Compound  Space group  Functional  Magnetic moment per atom [μ_B/atom]
HgCrIO6  P312  DFT-r2SCAN  0.00
NaLa2PtO6  P2_1/c  DFT-r2SCAN  0.10
Ba2YNi3O7  Pmmm  r2SCAN+U  0.00
FrFe2S3  Cmcm  r2SCAN+rVV10  0.00
Tl3Pu3SnS8  R-3m  r2SCAN+rVV10  0.00
Gd2Ni2O5  P4/mmm  r2SCAN+U  0.00
Fe3Co3Ni2  Immm  DFT-r2SCAN  1.95
Ti5Co2Zn4  Pbam  DFT-r2SCAN  0.00
ScHfFe4  F-43m  DFT-r2SCAN  1.17
Ni6Pt5Cu  Immm  DFT-r2SCAN  0.58
VS2I2  P-1  r2SCAN+rVV10  0.00
Sc2ZrP  Cmcm  DFT-r2SCAN  0.00